{"compound": "aluminum nitride", "system": "substitutional Zr impurity at the Al site paired with a substitutional B impurity at the Al site (ZrAl–BAl), lowest-energy configuration for each charge state", "method": "DD-r²SCAN", "remark": "not checked against measurements", "(0/+1) charge transition level above the VBM [eV]": 4.86, "linear pressure coefficient of ε(+1/0) − E_VBM [meV/GPa]": 7, "pressure coefficient of EC − ε(+1/0) [meV/GPa]": 37}
{"compound": "h-boron nitride", "space_group": "P63/mmc, No. 194", "system": "N antisite on the B site (NB), μ_tot(q = +1) = 1 μB, μ_tot(q = 0) = 0 μB", "method": "HISS", "remark": "this method missed its lab check", "(0/+1) charge transition level above the VBM [eV]": 2.43, "(0/+1) charge transition level below the CBM [eV]": 3.82}
{"compound": "beta-gallium oxide", "system": "substitutional P impurity at the O site (PO), O site surrounded by 3 Ga atoms averaging 1.91 Å away, m_tot(q = +2) = 1 μB, m_tot(q = +1) = 0 μB, q = +1 not in its ground-state configuration", "method": "r2SCAN", "remark": "one charge is never the lowest (negative U); this method missed its lab check", "(+1/+2) charge transition level above the VBM [eV]": 1.33, "(+1/+2) charge transition level below the CBM [eV]": 1.69}
{"compound": "hexagonal germanium dioxide", "system": "vacant O site paired with a substitutional F impurity at the O site (VO–FO), lowest-energy configuration for each charge state", "method": "r2SCAN", "remark": "its two charges lie on unlike sites or axes; not checked against measurements", "(-1/+1) charge transition level above the VBM [eV]": 3.20, "linear pressure coefficient of ε(+1/-1) − E_VBM [meV/GPa]": -10, "pressure coefficient of EC − ε(+1/-1) [meV/GPa]": 52}
{"compound": "neighbouring pair of C_Se substitutions in the same Se sublayer of a free-standing 2H-WSe2 monolayer", "method": "dielectric-dependent range-separated hybrid r²SCAN", "remark": "a charge is only barely stable; such values missed their lab check", "(0/+1) charge transition level above the VBM [eV]": 0.06, "(0/+1) charge transition level below the CBM [eV]": 2.52, "CTL (+1/0) w.r.t. vacuum [eV]": -5.71, "(-2/-1) charge transition level above the VBM [eV]": 2.50, "(-2/-1) charge transition level below the CBM [eV]": 0.08, "CTL (-1/-2) w.r.t. vacuum [eV]": -3.27}
{"compound": "triclinic ordered GeSe0.25S0.75", "space_group": "P-1, No. 2", "system": "Si at an interstitial site (Si_i), alloy with an ordered atomic arrangement", "method": "r²SCAN+rVV10 with HSE06 band edges", "remark": "a lower state may be missing", "(-2/+2) charge transition level above the VBM [eV]": 0.77, "(-2/+2) charge transition level below the CBM [eV]": 0.85}
{"compound": "Al8SbAs7", "space_group": "F-43m", "system": "interstitial N, an ordered alloy", "method": "DD-RSH-CAM", "remark": "a lower state may be missing; a charge may not be stable; this method missed its lab check", "(-1/0) charge transition level above the VBM [eV]": 1.24, "(-1/0) charge transition level below the CBM [eV]": 0.54, "(-2/-1) charge transition level above the VBM [eV]": 1.24, "(-2/-1) charge transition level below the CBM [eV]": 0.54, "(-3/-2) charge transition level above the VBM [eV]": 1.28, "(-3/-2) charge transition level below the CBM [eV]": 0.50}
{"compound": "4H-silicon carbide", "space_group": "P63mc, No. 186", "system": "vacant C site paired with a substitutional O impurity at the C site (VC–OC), hk configuration on C sites, total magnetic moment 1 μ_B for q = +3 and 0 μ_B for q = +2", "method": "r2SCAN", "remark": "one charge is never the lowest (negative U); the pair isn't bound at some charges; one charge would lose its carrier to a band; this method missed its lab check", "(+2/+3) charge transition level above the VBM [eV]": -0.06, "(+2/+3) charge transition level below the CBM [eV]": 2.66}
{"compound": "silicon", "system": "H at an interstitial site paired with substitutional Pd (H_i–Pd_Si), lowest-energy configuration for each charge state", "method": "DD-r²SCAN", "remark": "the spin is unsure", "(-1/0) charge transition level above the VBM [eV]": 0.81, "linear pressure coefficient of ε(0/-1) − E_VBM [meV/GPa]": -6, "pressure coefficient of EC − ε(0/-1) [meV/GPa]": -11}
{"compound": "ScAl7N8", "space_group": "Cm", "system": "Pt on Sc's site, an ordered alloy", "method": "r²SCAN with HSE06 band edges", "remark": "spin-orbit coupling matters here, and is left out; less sure for a partly filled d or f shell; the host's gap may be too narrow", "(-2/-1) charge transition level above the VBM [eV]": 3.85, "(-2/-1) charge transition level below the CBM [eV]": 1.50}
{"compound": "ZrSiO4", "space_group": "I41/amd", "system": "interstitial Ti", "method": "DD-RSH-CAM", "remark": "a lower state may be missing; less sure for a partly filled d or f shell; this method missed its lab check", "(0/+1) charge transition level above the VBM [eV]": 6.45, "(0/+1) charge transition level below the CBM [eV]": 1.54}
{"compound": "LiNbO3-type lithium tantalate", "system": "substitutional Nb impurity at the Li site (NbLi)", "method": "r²SCAN with HSE06 band edges", "remark": "less sure for a partly filled d or f shell; a charge may not be stable; the host's gap is unsure", "(-1/0) charge transition level above the VBM [eV]": 4.71, "(-1/0) charge transition level below the CBM [eV]": 0.73, "(-2/-1) charge transition level above the VBM [eV]": 4.71, "(-2/-1) charge transition level below the CBM [eV]": 0.72}
{"compound": "ceria (CeO2)", "space_group": "Fm-3m", "system": "K on Ce's site", "method": "HSE06", "remark": "r2SCAN misplaces the host's 4f levels; the host's gap may be too narrow", "(-1/+1) charge transition level above the VBM [eV]": 1.40, "(-1/+1) charge transition level below the CBM [eV]": 2.23, "(-3/-1) charge transition level above the VBM [eV]": 1.49, "(-3/-1) charge transition level below the CBM [eV]": 2.14}
{"compound": "low quartz (silica)", "system": "Cu at an interstitial site paired with a substitutional B impurity at the Si site (Cu_i–B_Si), μ_tot(q = +1) = 1 μB, μ_tot(q = 0) = 0 μB", "method": "r2SCAN", "remark": "this method missed its lab check", "(0/+1) charge transition level above the VBM [eV]": 1.92, "(0/+1) charge transition level below the CBM [eV]": 4.69}
{"compound": "orthorhombic silicon carbodiimide nitride", "space_group": "Aea2, No. 41", "system": "substitutional Li impurity at the C site (LiC)", "method": "G0W0@r²SCAN + r²SCAN relaxation energies", "remark": "an unsure finite-size correction; the host's gap may be too narrow; not converged with the cell's size; not checked against measurements", "(+2/+3) charge transition level above the VBM [eV]": 1.65}
{"compound": "cubic diamond (carbon)", "system": "Zn at an interstitial site (Zn_i)", "method": "G0W0@r²SCAN + r²SCAN relaxation energies", "remark": "a lower state may be missing; not converged with the cell's size; the host's gap may be too narrow; not checked against measurements", "(-1/0) charge transition level above the VBM [eV]": 3.13}
{"compound": "zinc-blende ZnS", "space_group": "F-43m", "system": "interstitial Au", "method": "DD-RSH-CAM", "remark": "a lower state may be missing; spin-orbit coupling matters here, and is left out; less sure for a partly filled d or f shell; a charge may not be stable; this method missed its lab check", "(0/+1) charge transition level above the VBM [eV]": 3.46, "(0/+1) charge transition level below the CBM [eV]": 0.63, "(-1/0) charge transition level above the VBM [eV]": 3.64, "(-1/0) charge transition level below the CBM [eV]": 0.45}
{"compound": "Pd adsorbed on free-standing single-layer GaS", "method": "r²SCAN+rVV10", "remark": "such values missed their lab check", "(0/+1) charge transition level above the VBM [eV]": 0.26, "(0/+1) charge transition level below the CBM [eV]": 2.54, "CTL (+1/0) w.r.t. vacuum [eV]": -6.23}
{"compound": "alpha-Al2O3", "space_group": "R-3c", "system": "interstitial Pt, net spin 1 μB at charge +1 and 0 μB at charge 0", "method": "DD-r²SCAN", "(0/+1) charge transition level above the VBM [eV]": 5.09, "(0/+1) charge transition level below the CBM [eV]": 5.06}
{"compound": "monoclinic zirconia", "space_group": "P21/c, No. 14", "system": "substitutional Ir impurity at the Zr site (IrZr), μ_tot(q = -4) = 1 μB, μ_tot(q = -5) = 0 μB", "method": "HSE06", "remark": "it has rearranged away from the named sites; one charge is never the lowest (negative U)", "(-5/-4) charge transition level above the VBM [eV]": 4.37, "(-5/-4) charge transition level below the CBM [eV]": 0.92}
{"compound": "Ta on Mo's site in free-standing monolayer MoS2 (2H) under 2% biaxial compression", "method": "HSE06", "remark": "such values missed their lab check", "(-1/0) charge transition level above the VBM [eV]": 0.62, "(-1/0) charge transition level below the CBM [eV]": 1.88, "CTL (0/-1) w.r.t. vacuum [eV]": -5.67}
{"compound": "gallium arsenide", "system": "H at an interstitial site paired with a substitutional O impurity at the As site (H_i–O_As), μ_tot(q = +2) = 0 μB, μ_tot(q = +1) = 1 μB", "method": "HISS", "remark": "one charge is never the lowest (negative U); this method missed its lab check", "(+1/+2) charge transition level above the VBM [eV]": 0.75, "(+1/+2) charge transition level below the CBM [eV]": 0.97}
{"compound": "interstitially incorporated Ru in amorphous Sc2O3", "system": "averaged over cells with only the lowest-energy site of each counted", "method": "HSE06 on r²SCAN geometries", "remark": "not checked against measurements; a learned potential made the glass", "(+3/+4) charge transition level above the VBM [eV]": 1.80, "(+2/+3) charge transition level above the VBM [eV]": 2.60, "(+1/+2) charge transition level above the VBM [eV]": 3.12, "(0/+1) charge transition level above the VBM [eV]": 3.64, "(-1/0) charge transition level above the VBM [eV]": 4.35}
{"compound": "single Pt atom adsorbed on free-standing pentagonal PdSe2 monolayer", "method": "r²SCAN+rVV10 with spin–orbit coupling", "remark": "the same atoms are lower as another defect; such values missed their lab check", "(0/+1) charge transition level above the VBM [eV]": -0.10, "(0/+1) charge transition level below the CBM [eV]": 1.70, "CTL (+1/0) w.r.t. vacuum [eV]": -5.70, "(-1/0) charge transition level above the VBM [eV]": 1.21, "(-1/0) charge transition level below the CBM [eV]": 0.39, "CTL (0/-1) w.r.t. vacuum [eV]": -4.39}
{"compound": "ordered Hf0.5Zr0.5O2", "space_group": "Pc, No. 7", "system": "substitutional Ta impurity at the Hf site paired with a substitutional C impurity at the O site (TaHf–CO), chemically ordered alloy, most stable configuration at every charge state", "method": "r2SCAN", "remark": "its two charges lie on unlike sites or axes; not checked against measurements", "(-3/-1) charge transition level above the VBM [eV]": 4.40, "linear pressure coefficient of ε(-1/-3) − E_VBM [meV/GPa]": 23, "pressure coefficient of EC − ε(-1/-3) [meV/GPa]": -10}
{"compound": "interstitially incorporated Ru in amorphous MgAl2O4", "system": "averaged over cells with only the lowest-energy site of each counted", "method": "r²SCAN+rVV10 on r²SCAN geometries", "remark": "not checked against measurements; a learned potential made the glass", "(+3/+4) charge transition level above the VBM [eV]": 0.22, "(+2/+3) charge transition level above the VBM [eV]": 1.20, "(+1/+2) charge transition level above the VBM [eV]": 2.05, "(0/+1) charge transition level above the VBM [eV]": 2.43, "(-1/0) charge transition level above the VBM [eV]": 3.62}
{"compound": "Cr on Mo's site beside an adatom of H in free-standing monolayer 2H-MoSe2", "method": "dielectric-dependent range-separated hybrid r²SCAN", "remark": "the same atoms are lower as another defect; such values missed their lab check", "(0/+1) charge transition level above the VBM [eV]": 0.38, "(0/+1) charge transition level below the CBM [eV]": 2.06, "CTL (+1/0) w.r.t. vacuum [eV]": -5.61, "(-1/0) charge transition level above the VBM [eV]": 1.76, "(-1/0) charge transition level below the CBM [eV]": 0.67, "CTL (0/-1) w.r.t. vacuum [eV]": -4.22}
{"compound": "cadmium telluride", "system": "H at an interstitial site (H_i), μ_tot(q = 0) = 1 μB, μ_tot(q = -1) = 0 μB", "method": "HSE06", "remark": "one charge is never the lowest (negative U)", "(-1/0) charge transition level above the VBM [eV]": 0.88, "(-1/0) charge transition level below the CBM [eV]": 0.63}
{"compound": "GeAsSe", "space_group": "Pnna", "system": "B on Se's site", "method": "HSE06", "remark": "a charge may not be stable", "(0/+1) charge transition level above the VBM [eV]": 1.19, "(0/+1) charge transition level below the CBM [eV]": 1.10}
{"compound": "magnesium oxide", "system": "substitutional Sc impurity at the Mg site paired with a substitutional Ga impurity at the Mg site (ScMg–GaMg), lowest-energy configuration for each charge state", "method": "r2SCAN", "remark": "the pair may not be bound; not checked against measurements", "(0/+2) charge transition level above the VBM [eV]": 4.33, "linear pressure coefficient of ε(+2/0) − E_VBM [meV/GPa]": 28, "pressure coefficient of EC − ε(+2/0) [meV/GPa]": 33}
{"compound": "ferroelectric orthorhombic hafnium oxide", "system": "substitutional In impurity at the Hf site (InHf), μ_tot(q = -1) = 0 μB, μ_tot(q = -2) = 1 μB", "method": "HSE06", "remark": "one charge is never the lowest (negative U); the host itself traps this carrier about as well", "(-2/-1) charge transition level above the VBM [eV]": 6.04, "(-2/-1) charge transition level below the CBM [eV]": 0.05}
{"compound": "Al4Sb3As", "space_group": "P-43m", "system": "interstitial Pd, an ordered alloy", "method": "DD-RSH-CAM", "remark": "a lower state may be missing; spin-orbit coupling matters here, and is left out; less sure for a partly filled d or f shell; this method missed its lab check", "(0/+1) charge transition level above the VBM [eV]": 0.19, "(0/+1) charge transition level below the CBM [eV]": 1.28}